Simulation summary

Within PBEsol, a neutral Al self-interstitial in Al4As3N (C2) (48 atoms per supercell, pure elements as reference) is found to have a defect formation enthalpy ΔH_f of -0.51 eV.

Within r2SCAN, neutral Li at an interstitial site in CoI10Y6 (P-1) (34 atoms per supercell, pure elements as reference) is found to have a defect formation enthalpy ΔH_f of -0.73 eV.

A neutral H interstitial in elpasolite Cs2NaBiF6 (Fm-3m) (30-atom cell, from the pure elements) was studied in SevenNet-0 (machine-learned potential), where its defect formation enthalpy ΔH_f equals 0.53 eV.

A neutral Hf self-interstitial in CuGeHfSi (P4/nmm) (32 atoms per supercell, pure elements as reference) was studied in PBEsol, where its defect formation enthalpy ΔH_f equals 3.32 eV.